When the reaction N-H* + HfCl4 → N-HfCl3* + HCl at a full inhibitor layer of benzenethiol (bound by PhSH + NH2* → C6H5S* + NH3; 3.4 per nm²) on non-crystalline Si3N4 with 4.3 surface NH2 and 4.3 surface NH per square nanometer (supercell area of 1.16 nm²) is calculated with HSE06-D3(BJ)//r2SCAN+rVV10 (remark: not checked against measurements; its edge-sharing tetrahedra may be unusually reactive; one patch of a glass that a learned potential made; the slab has a lower form), the transition-state energy (relative to the separated reactants) is 1.15 eV, the activation barrier (from the adsorbed state) is 1.72 eV, the shift of the transition-state energy by the inhibitor (inhibited less uninhibited surface, each at its best site) is 2.65 eV, the reaction energy (from the separated reactants to the adsorbed products) is 1.13 eV and the reaction energy (from the separated reactants to the separated products) is 1.35 eV. When benzaldehyde adsorbed on W(110), with half a layer of O in threefold hollows (2×1) (intact molecule, surface coverage 0.88 nm^-2) is calculated with r2SCAN+rVV10, the deformation energy of the surface is 0.27 eV, the deformation energy of the adsorbate is 2.43 eV, the interaction energy of the deformed adsorbate and surface is -4.60 eV and the nonlocal dispersion term of the adsorption energy is -0.61 eV. When the point defect As(Mg) in B1 magnesium monoxide is calculated with HSE06 hybrid DFT, the distance from the As atom to its nearest neighbour, O (charge +3) is 1.85 Å, the displacement of the As atom from the lattice site (charge +3) is 0.00 Å, the distance from the As atom to its nearest neighbour, O (charge +1) is 2.11 Å, the displacement of the As atom from the lattice site (charge +1) is 0.01 Å, the distance from the As atom to its nearest neighbour, O (charge 0) is 2.14 Å and the displacement of the As atom from the lattice site (charge 0) is 0.01 Å. We ran HSE06 ΔSCF on r2SCAN+rVV10 geometries on a C atom (in C4H11O2Si; bonded to 2 H, C and Si) of the adsorbed product of the step O-Si(nPr)(OMe)2* + H2O → O-Si(nPr)(OH)(OMe)* + MeOH (earlier: Si(nPr)(OMe)3 binds at O-H and loses OMe as MeOH) on amorphous SiO2 with 4.1 OH per nm² (coverage 0.69 per nm²) (remark: not checked against measurements; one small patch, and a learned potential made the glass; the surface is metastable, as it has a lower form; the product may have lower forms) and found that its core-level C 1s binding-energy shift (relative to C bonded to 2 H, C and Si in gaseous Si(nPr)(OMe)3) is -0.14 eV. We ran RPBE//rev-vdW-DF2 on SiN on the Co/Si-terminated (100) surface of CoSi (remark: the same calculation in rev-vdW-DF2 missed its lab check) and found that its formation energy (against NH3(g), SiH4(g) and H2(g)) is 0.64 eV. When CH4 on the bare aluminum (111) surface (intact molecule, surface coverage 0.91 nm^-2) is calculated with r2SCAN+rVV10, the shortest nonbonded distance from adsorbate C to surface Al is 3.77 Å and the largest change in C-H bond length on adsorption is 0.002 Å. We ran rev-vdW-DF2//r2SCAN+rVV10 on SiH2Cl2 on Si0.5Ge0.5(100)-(2×1):H, one H on every dimer atom (intact molecule, surface coverage 0.82 nm^-2) (remark: not checked against measurements; one random arrangement of the alloy) and found that its adsorption energy (negative if bound) is -0.30 eV. When H_i near the Al2O3/Al0.25Ga0.75N(0001) interface (5.0 Å into the Al0.25Ga0.75N from interface 2, the N face, (000-1), of Al0.25Ga0.75N against Al2O3, bonded to 1 Ga + 1 N at charge +1, bonded to 1 Al + 2 Ga at charge -1) is calculated with HSE06 hybrid DFT (remark: one site in one model; one charge is only metastable; this method missed its lab check), the transition level above valence band of Al0.25Ga0.75N (+1/0) is 3.74 eV, the transition level below conduction band of Al0.25Ga0.75N (+1/0) is -0.03 eV, the transition level above valence band of amorphous Al2O3 (+1/0) is 4.79 eV and the transition level below conduction band of amorphous Al2O3 (+1/0) is 0.65 eV.